First-principles data

With PBE+U, we obtain for CoSrAsO5 [C2, monoclinic] a total magnetic moment per atom of 0.17 μB/atom.

With DFT-PBE, we obtain for ZnCrSe2 [P3m1, trigonal] a total magnetic moment per atom of 1.00 μB/atom.

With DFT (LDA), we obtain for FePd2LiO4 [C2/m, monoclinic] ((010) plane strained biaxially by +3%) a total magnetic moment per atom of 0.27 μB/atom.

With DFT-PBEsol, we obtain for Co3Zr3Ge2Si [P-6, hexagonal] (remark: doubtful) a total magnetic moment per atom of 0.05 μB/atom.

With DFT-PBE, we obtain for Mn2FeO3 [P2/m] (-1.5% biaxial strain in the (001) plane) a total magnetic moment per atom of 2.18 μB/atom.

Calculations on Mn3SnC [P-4m2] with DFT-PBE yield a total magnetic moment per atom of 0.00 μB/atom. Measurements on Mn3SnC (perovskite, Pm-3m) find a saturation moment per atom of 0.42 μB (ferromagnetic, per Mn atom).

Calculations on VTiHf2N4 [Cmmm, orthorhombic] with DFT (LDA) yield a total magnetic moment per atom of 0.09 μB/atom.

Calculations on MnSiCO [Cm, monoclinic] ((001) plane strained biaxially by +0.75%) with revTPSS yield a total magnetic moment per atom of 0.00 μB/atom.